Task: estimate the PBEsol against the same mixture relaxed again result for Ti₃ON (space group R-3, no. 148) (compare: mixture).
Answer: PBEsol energy relative to the mixture of competing phases 25 meV/atom

Q: What does r2SCAN give for HfTaC₂ (space group P4/mmm, no. 123)?
A: The net magnetic moment μ is 0.0 μ_B/atom.

Task: estimate the r2SCAN result for Tl2GeTa2O4(BO4)(AsO4) (space group P212121).
Answer: density 7.13 g/cm^3, decomposition energy (negative if stable) 24 meV/atom and cohesive energy (E_coh) 5.71 eV atom⁻¹

Task: estimate the HSE06 result for Pb2ThZrO6 (space group Pmma).
Answer: ΔHf -2.6 eV atom⁻¹

Q: What does Boltzmann equation in PET-MAD, on a structure that the potential relaxed and DFT didn't give for Ba₅Ta₄O₁₅ (space group P-3m1, no. 164) (temperature: 300)?
A: The mean lattice thermal conductivity κL at 300 K (BTE, machine learning potential) is 3.62 W/(m·K), the largest principal value of the lattice thermal conductivity tensor at 300 K (machine learning interatomic potential, phonon BTE) is 4.12 W/(m·K), the min. principal κL (300 K, BTE, MLIP) is 2.62 W/(m·K), the lattice thermal conductivity anisotropy ratio κ_max/κ_min at 300 K (BTE, machine-learned potential) is 1.57, the average isotopically pure lattice thermal conductivity at 300 K (BTE, machine-learning potential) is 3.69 W/(m·K) and the MLIP-predicted mean relative line width of the phonon modes at 300 K from the Peierls-Boltzmann equation is 1.92 %.

Task: estimate the HSE06, of the electrons alone, at long wavelengths result for Ti₂Po₃O₁₀ (space group P-1, no. 2).
Answer: birefringence magnitude 0.196 and index of refraction 2.406

Q: What does r2SCAN give for Be₂TeO₅ (space group C2/c, no. 15)?
A: The bulk modulus K is 125 GPa.

Q: What does harmonic phonons in HSE06 (as a correction to r²SCAN's, with PBEsol+U's Born charges) give for V₂P₂O₇ (space group C2/c, no. 15) (element: V)?
A: The 1D u_rms (V, 0 K, HSE06) is 0.0412 Å and the 1D u_rms (V, 298 K, HSE06) is 0.07 Å.

Task: estimate the r2SCAN result for Zn₂BiSb₃ (space group P2₁/c, no. 14).
Answer: ΔHf 0.0 eV atom⁻¹

Q: What does HSE06 give for Fe₂CrW₂N₅ (space group R3m, no. 160)?
A: The calculated minimum direct band gap is 1.23 eV.

Q: What does r²SCAN+rVV10 give for Sc₂SbTe (space group Pmma, no. 51)?
A: The shear modulus is 44 GPa and the elastic modulus (E) is 110 GPa.

Task: estimate the r2SCAN result for Cu₃In₂AlO₆ (space group C2/m, no. 12).
Answer: electronic contribution to the dielectric constant from r2SCAN 5.06

Task: estimate the r2SCAN result for La₄Ti₃O₁₂ (space group R-3, no. 148).
Answer: ΔHf -3.6 eV atom⁻¹

Q: What does r2SCAN give for Li₂In₃Ge₃ (space group P-6m2, no. 187)?
A: The volume per atom is 23 Å³ per atom.

Q: What does r²SCAN+U give for Ag₃Cr₇O₁₂ (space group P6₃/mcm, no. 193) (remark: the magnetic order is undecided)?
A: The maximum local moment m_max is 2.44 Bohr magnetons, the magnetic polarization J is 0.00 T and the energetic preference for ferromagnetism over the lowest-lying alternative ordering is -50 meV per magnetic atom.

Task: estimate the r²SCAN+U result for MnO₂ (space group Pbcn, no. 60).
Answer: ΔHf -1.8 eV atom⁻¹
Experimentally, MnO2 (pyrolusite, P42/mnm) has a formation enthalpy of -124.2 kcal/mol, or -1.795 eV/atom (298 K).